* gaseous IrBr2⁺, quintet, cation of: iridium dibromide: ωB97X-D3(BJ) (remark: a ground state's spin is unsure) net atomic charge of iridium in the Hirshfeld scheme 0.64 e, Hirshfeld charge on each Br atom 0.18 e, Hirshfeld spin density on Ir 2.85, spin population (Hirshfeld) of each bromine atom 0.57
* amorphous SiO2 with 4.1 OH per nm², reaction PhCOOH → C7H5O2* + H* (by O-H scission, opening one of the surface's Si-O bonds; PhCOOH = benzoic acid), 1.45 nm² cell, gas at 10 Pa: transition-state theory on HSE06-D3(BJ)//r2SCAN+rVV10 (remark: r2SCAN+rVV10 missed its lab check on sticking probabilities; one patch of a glass that a learned potential made; the product can fall back, so it assumes a further step that takes 1 s; the slab has a lower form; with estimated vibrations) log10(r_net / s⁻¹) per site at 150 °C, competing reactions neglected -9.7, log10(r_net / s⁻¹) per site at 250 °C, competing reactions neglected -8.7, log10(r_net / s⁻¹) per site at 350 °C, competing reactions neglected -9.4, log10(r_net / s⁻¹) per site at 450 °C, competing reactions neglected -10.0
* gaseous i-C4H10, name: isobutane: ωB97M-V//ωB97X-D3(BJ) vertical ionization potential 11.36 eV, adiabatic ionisation energy 10.23 eV
* gas-phase reaction NbS2⁻ → NbS + S⁻: ωB97M-V//ωB97X-D3(BJ) (remark: not checked against measurements) D(0 K) 4.99 eV
* a-InGaZnO4 (cooling rate 270 K/ps), O atom (bonded to 1 Ga and 2 Zn at 1.82 to 1.93 Å), defect-free, quenched sample 1: HSE06 on r2SCAN geometries (remark: such values missed their lab check; a learned potential made the glass) ¹⁷O quadrupolar coupling constant C_Q 4.21 MHz
* ligand substitution in water ([Ga(C3H2O4)(H2O)4]⁺ + C3H2O4²⁻ ⇄ [Ga(C3H2O4)2(H2O)2]⁻ + 2 H2O), ligand, in any protonation state: malonate: ωB97M-V/SMD//B3LYP-D4 with no outer waters (remark: this method missed its lab check; the method's mean absolute error on like measurements is 8.1 log units) binding constant expressed as log10 K at 25 °C 20.4, ΔrG⦵(25 °C) -116.3 kJ mol⁻¹
* LiNbO3 (lithium metaniobate) [R3c], LiNbO3-type structure, in tension along [2-1-13], other stresses relaxed: r²SCAN lowest phonon frequency (of the zone-centre optical modes, negative if imaginary, at 7.5% tensile strain) 4.36 THz
* gas-phase dissociative ionization e⁻ + BH(NEtMe) → BH + NEtMe⁺ (rearranged) + 2 e⁻: r2SCAN-D4//ωB97X-D3(BJ) (remark: not checked against measurements) reaction threshold energy from thermochemistry at 0 K 10.28 eV